Simulation summary

β-Si₃N₄(0001) surface with 6.0 NH₂ and 6.0 NH groups per nm², O atom (in C2CoNO3; bonded to N) of the adsorbed product of the step Co(CO)3(NO) → Co(CO)2(NO)* + CO, coverage = 0.67/nm2 by r²SCAN+rVV10 (remark: the product may have lower forms) → bonded O–N distance 1.17 angstrom, vertical distance above the highest heavy atom of the adsorbate-free surface 2.4 angstrom